Q: What does HSE06 give for Lu2C2N4O (space group C2/c, No. 15)?
A: The calculated direct band gap is 5.151 eV.

Q: What does r2SCAN give for Hf2NbVO8F2 (space group Cm)?
A: The V/N is 16.3 Å^3/atom.

Task: estimate the r2SCAN+rVV10+SOC result for SrCaPd2Al4Si2 (space group C2) (-2.4% biaxial strain in the (100) plane).
Answer: electronic DOS in a window of about ±0.2 eV centered on the Fermi energy 0.260 states/eV per atom

Q: What does PBEsol give for HfZrNbN3 (space group P3m1, No. 156)?
A: The electronic DOS in a window of about ±0.2 eV centered on the Fermi energy is 0.342 states/eV per atom.